formula & space group & theory & remark & result \\
\hline
Ag4TeSe & Amm2 & r2SCAN & - & elastic stiffness constant C44 12.9 GPa; elastic stiffness constant C55 24.7 GPa; elastic stiffness constant C66 12.1 GPa \\
Y6RuTe2 & P-62m & r²SCAN+rVV10 & - & elastic stiffness constant C11 91.7 GPa; elastic stiffness constant C12 64.4 GPa; elastic stiffness constant C13 39.7 GPa; elastic stiffness constant C33 108 GPa; elastic stiffness constant C44 50.7 GPa \\
Sc3SnO & P4/mbm & r2SCAN & - & elastic stiffness constant C11 217 GPa; elastic stiffness constant C12 47.2 GPa; elastic stiffness constant C13 75.3 GPa; elastic stiffness constant C33 123 GPa; elastic stiffness constant C44 45.5 GPa; elastic stiffness constant C66 61.3 GPa \\
SrMgN & Cmcm & r²SCAN+rVV10 & elastically unstable & elastic stiffness constant C11 126 GPa; elastic stiffness constant C12 7.9 GPa; elastic stiffness constant C13 21.7 GPa; elastic stiffness constant C22 64.7 GPa; elastic stiffness constant C23 17.2 GPa; elastic stiffness constant C33 101 GPa \\
KAl(SeO4)2 & P-3 & r2SCAN & - & elastic stiffness constant C11 97.2 GPa; elastic stiffness constant C12 8.9 GPa; elastic stiffness constant C13 15.1 GPa; elastic stiffness constant C33 24.8 GPa; elastic stiffness constant C44 22.4 GPa; elastic stiffness constant C14 1.5 GPa \\
Co8Si & I4/mmm & r2SCAN & - & elastic stiffness constant C11 374 GPa; elastic stiffness constant C12 67.3 GPa; elastic stiffness constant C13 172 GPa; elastic stiffness constant C33 260 GPa; elastic stiffness constant C44 146 GPa; elastic stiffness constant C66 35.3 GPa \\
MnPO4 & P-1 & r²SCAN+U & - & elastic stiffness constant C44 52.8 GPa; elastic stiffness constant C55 33.1 GPa; elastic stiffness constant C66 55.7 GPa; elastic stiffness constant C14 -8.9 GPa; elastic stiffness constant C15 4.8 GPa; elastic stiffness constant C16 -16.1 GPa \\
Pd8Pt2Sn & C2/m & r2SCAN & - & elastic stiffness constant C44 80.0 GPa; elastic stiffness constant C55 32.0 GPa; elastic stiffness constant C66 73.2 GPa; elastic stiffness constant C15 -17.3 GPa; elastic stiffness constant C25 -7.9 GPa; elastic stiffness constant C35 20.8 GPa \\
Sr2Mg12Au7 & P-6 & r2SCAN & - & elastic stiffness constant C11 83.0 GPa; elastic stiffness constant C12 46.3 GPa; elastic stiffness constant C13 52.7 GPa; elastic stiffness constant C33 70.5 GPa; elastic stiffness constant C44 28.7 GPa \\
Cr2Pd4Au3 & C2/m & r2SCAN & - & elastic stiffness constant C11 227 GPa; elastic stiffness constant C12 137 GPa; elastic stiffness constant C13 108 GPa; elastic stiffness constant C22 198 GPa; elastic stiffness constant C23 133 GPa; elastic stiffness constant C33 227 GPa \\
Sn3S4 & C2/m & r²SCAN+rVV10 & - & elastic stiffness constant C11 78.2 GPa; elastic stiffness constant C12 39.6 GPa; elastic stiffness constant C13 22.7 GPa; elastic stiffness constant C22 114 GPa; elastic stiffness constant C23 23.9 GPa; elastic stiffness constant C33 42.1 GPa \\
Sr2Cu2Sn & Immm & r2SCAN & - & elastic stiffness constant C11 90.9 GPa; elastic stiffness constant C12 31.4 GPa; elastic stiffness constant C13 31.5 GPa; elastic stiffness constant C22 70.7 GPa; elastic stiffness constant C23 35.6 GPa; elastic stiffness constant C33 72.6 GPa \\